Computed values

PBEsol run on Zr3Bi2 [R-3m], with the lattice vectors of Ti3Bi2 (remark: without LO-TO splitting) finished: highest Γ-point phonon frequency = 292 1/cm